r2SCAN on r2SCAN+rVV10 geometries predicts that a free-standing (111) film of 2 cation layers cut from monoclinic (P21/c) HfO2 (with 4 H2O taken up on each face per 49 Å² cell) (remark: not checked against measurements) has an energy with respect to the bulk monoclinic (P21/c) phase and isolated H2O at 0 K of -145.6 meV per cation. PBEsol on r2SCAN+rVV10 geometries predicts that a free-standing (110) film of 6 cation layers cut from tetragonal (P42/nmc) ZrO2 (indexed on a 3.6 × 3.6 × 5.2 Å cell, with 2 H2O taken up on each face per 26 Å² cell) (remark: not checked against measurements) has an energy with respect to the bulk monoclinic (P21/c) phase and isolated H2O at 0 K of -1.8 meV per cation and a bulk energy difference ΔE, parent phase minus monoclinic (P21/c) phase of 78.7 meV per cation. PBEsol on r2SCAN+rVV10 geometries predicts that a free-standing Hf0.5Zr0.5O2 slab (parent phase: monoclinic P21/c, orientation: (-111), cation layers: 5) (Hf and Zr in alternate planes, with 5 H2O taken up on each face per 44 Å² cell) (remark: not checked against measurements) has an energy with respect to the bulk monoclinic (P21/c) phase and isolated H2O at 0 K of -219.1 meV per cation.